Crystal & Symmetry & System & Theory & Frequency below which heat is carried (50%) [cm-1] & Frequency below which heat is carried (90%) [cm-1] \\
\hline
trigonal RbMoS2O8 & P-3, no. 147 & at T = 300 K & r2SCAN+U & 47 & 272 \\
orthorhombic Ba2MgSe3 (barium magnesium selenide) & Pnma, no. 62 & at T = 300 K & r2SCAN+rVV10 & 39 & 95 \\
β-Al9Mn3Si & - & at T = 600 K & r2SCAN meta-GGA & 96 & 225 \\
trigonal NiPtIrO6 (nickel platinum iridium oxide) & P-31c, no. 163 & at T = 600 K & r2SCAN+U & 80 & 165 \\
tetragonal InAgSiSe4 & I-4, no. 82 & at T = 300 K & r2SCAN+rVV10 & 26 & 51 \\
D019 InTi3 & - & at T = 600 K & r2SCAN meta-GGA & 85 & 192 \\
trigonal CrTbTeO6 & P-31c, no. 163 & at T = 300 K & r2SCAN+U & 71 & 243 \\
monoclinic VB2O4 & C2/c, no. 15 & at T = 300 K & r2SCAN+U & 137 & 332 \\
Ru2Sb3P & Pm & at 300 K & r2SCAN meta-GGA & 75 & 154 \\
monoclinic La2OC2N4 & C2/c, no. 15 & at T = 600 K & r2SCAN meta-GGA & 52 & 131 \\
monoclinic Zn2Mn3O8 (zinc manganese oxide) & C2/m, no. 12 & at T = 300 K & r2SCAN+U & 68 & 220 \\
rhombohedral K4ZnP2 (potassium zinc phosphide) & R-3m, no. 166 & at T = 300 K & r2SCAN+rVV10 & 39 & 91 \\